{"compound": "CmO2", "space_group": "Fm-3m", "method": "DFT (PBEsol)", "volume [Å³/atom]": 12.8}
{"compound": "URuB4", "space_group": "Cmmm", "method": "BEEF-vdW", "electronic density of states near the Fermi level (within about 0.4 eV) [states/eV per atom]": 0.957}